Simulation summary

compound & system & theory & remark & charge state with the lowest formation energy at every Fermi level in the InAs gap [e] \\
\hline
In dangling bond (backed by two As and two O) with Si in place of the In near the interface of Al2O3 on In-terminated InAs(001) & InAs side, 1.0 Å from interface 1, i.e. the upper (001) face of InAs with cation termination meeting Al2O3 & HISS & one site in one model; shallow levels aren't counted & 2 \\